First-principles data

We ran scalar-relativistic r2SCAN on an isolated pair of neutral K and Au atoms (lowest electronic state found) and found that its E(HOMO) at a distance of 1.3 Å is -3.45 eV, its E(HOMO) at a distance of 1.4 Å is -3.43 eV, its E(HOMO) at a distance of 1.5 Å is -3.47 eV, its E(HOMO) at a distance of 1.6 Å is -3.57 eV, its E(HOMO) at a distance of 1.8 Å is -3.88 eV and its E(HOMO) at a distance of 2 Å is -4.21 eV. When RuHCl(CO)3* → RuCl(CO)3* + H* on the Al-terminated RuAl(100) surface is calculated with rev-vdW-DF2 (remark: the barrier may be too low, as DFT didn't follow the whole path), the TS Ru···H distance (bond cleavage) is 2.64 Å, the rigid-slab imaginary frequency at the first-order saddle point, given as a positive number is 33 cm⁻¹, the net QTAIM charge on the adsorbate in the transition state is -2.63 e and the ZPE correction to the forward barrier is -0.06 eV. We ran r2SCAN+rVV10 on single Mo atom on free-standing ML 1T-PtS2 with a top-bottom S vacancy pair at the shortest possible separation (remark: this method missed its lab check; includes a lasting relaxation of the sheet; the empty opening is metastable; a lower state that displaces an atom of the sheet isn't counted) and found that its adsorption energy at the most stable site, relative to the isolated atom (positive = bound) is 4.57 eV, its most favorable site energy measured from bulk molybdenum is 1.43 eV and its energy change from an adatom on the pristine sheet to the most stable site is -2.65 eV. We ran HSE06 on an oxygen–vacancy defect pair (O_{P}–V_{In}) in zinc-blende indium phosphide (F-43m) (in its lowest form at each charge) and found that its algebraically smallest eigenvalue of Pij, the elastic dipole tensor, in the -2 charge state with EF at the valence-band edge (positive if the crystal expands) is -16.4 eV, its median eigenvalue of Pij for q = -2 and EF = Ev (positive = lattice expansion) is -16.4 eV and its elastic dipole tensor, max. principal value (q = -2, EF at VBM, > 0 for expansion) is -9.2 eV. We ran transition-state theory on r2SCAN+rVV10 on the etch step H2O2(g) → H2O (near the surface, with no covalent bond to it) + O (on its neighbour Si and the site's own Si), with the surface's Si-Si (the named bond) parted (the first reaction of H2O2 near the Si-Si back bond of (*Si)3SiF) on Si(111) with a full layer of H, one on each top Si atom (1.15 nm² cell) (remark: this method missed its lab check on barriers; another bond may react more easily) and found that its base-10 logarithm of the forward rate per unoccupied site in s⁻¹, from the gas at 1 Torr, 25 °C is -5.5, its base-10 logarithm of the forward rate per unoccupied site in s⁻¹, from the gas at 1 Torr, 250 °C is -2.4, its base-10 logarithm of the forward rate per unoccupied site in s⁻¹, from the gas at 1 Torr, 600 °C is -0.6, its common logarithm of the elementary-step rate constant in s⁻¹ at 25 °C, referenced to the adsorbed state is 0.7, its common logarithm of the elementary-step rate constant in s⁻¹ at 250 °C, referenced to the adsorbed state is 5.4 and its common logarithm of the elementary-step rate constant in s⁻¹ at 600 °C, referenced to the adsorbed state is 7.9. When a free pair of neutral titanium and cesium atoms (lowest electronic state found, relative to the separate atoms) is calculated with scalar-relativistic CCSD(T) (remark: not checked against measurements), the E_int at R = 0.9 Å is 277.7 eV, the E_int at R = 1 Å is 187.1 eV, the E_int at R = 1.1 Å is 125.0 eV, the E_int at R = 1.2 Å is 85.13 eV, the E_int at R = 1.3 Å is 58.72 eV and the E_int at R = 1.4 Å is 41.15 eV. When a 5-layer stack of BN in Ab Bc Ab Ba Ab stacking (sites lettered from the bottom, anions in capitals) is calculated with optB86b-vdW (remark: not checked against measurements), the Ev vs. top-surface vacuum level is -6.004 eV and the CBM vs. vacuum (top surface) is -1.731 eV. We ran HSE06 on Cu on Si's site in α-quartz SiO2 (P3221) (in its lowest form at each charge) (remark: not checked against measurements) and found that its (1-/2-) level relative to the valence band maximum is 4.33 eV, its dε(-1/-2)/dP, referenced to the VBM is 32 meV/GPa and its shift per unit pressure of the (-1/-2) trap depth measured from the conduction band edge, EC − ET is 73 meV/GPa. When gaseous GeHFCl (name: chlorofluorogermyl radical) is calculated with binary-encounter-Bethe (BEB) theory on Hartree-Fock orbitals with an ωB97M-V threshold, the maximum total ionisation cross section by electron impact is 7.20 Å². When the reaction O-[C3H9Si]* + Hf(NMe2)4 → O-Hf(NMe2)3* + [C3H9Si]NMe2 (Hf(NMe2)4 = tetrakis(dimethylamido)hafnium) at a full inhibitor layer of (dimethylamino)trimethylsilane (bound by SiMe3(NMe2) + H* → SiC3H9* + C2H7N; 3.4 per nm²) on amorphous TiO2 with 4.1 OH per nm² (1.46 nm² cell, gas at 10 Pa) is calculated with transition-state theory on r2SCAN+rVV10 (remark: not checked against measurements; from a constrained structure, not a true saddle; one patch of a glass that a learned potential made; with estimated vibrations), the log₁₀ of the net reaction rate per surface site (s⁻¹) at 150 °C, side reactions ignored is -15.1, the log₁₀ of the net reaction rate per surface site (s⁻¹) at 250 °C, side reactions ignored is -13.3 and the log₁₀ of the net reaction rate per surface site (s⁻¹) at 350 °C, side reactions ignored is -12.1. We ran HSE06 on r2SCAN geometries on an O atom (bonded to 1 In, 2 Ga and 1 Zn; 3.00 Å from the defect) at interstitial H (charge -1; as H on metal; nearest metals Ga at 1.6 Å, Ga at 2.4 Å, Zn at 2.4 Å, Zn at 2.9 Å and In at 3.2 Å) in amorphous In-Ga-Zn-O (In:Ga:Zn = 5:1:6) (remark: such values missed their lab check; a learned potential made the glass; usually not the lowest form at this charge) and found that its NQCC C_Q for ¹⁷O is 2.77 MHz. We ran LAK on r2SCAN geometries on a Ga atom (bonded to 4 O at 1.80 to 1.88 Å) in amorphous In-Ga-Zn-O (In:Ga:Zn = 2:1:2) (defect-free, quenched sample 4) (remark: such values missed their lab check; a learned potential made the glass) and found that its ⁷¹Ga quadrupolar coupling constant C_Q is -14.9 MHz.